Computed values

Σ5 (310)[001] symmetric tilt grain boundary of Cu3Au-type Al3Sc with substitutional Mg on Sc sites, 0.95 solute atoms per nm² by GGA-PBEsol (remark: not checked against measurements) -> minimum E_seg with respect to an equivalent bulk Al3Sc site (negative if bound) -1.03 eV